DFT results

Formula; Space group; Case; Method; Computed energy band gap [eV]
monoclinic AlGaTeSSe; #7; +2.25% shear strain between [100] and [010]; PBEsol; 1.74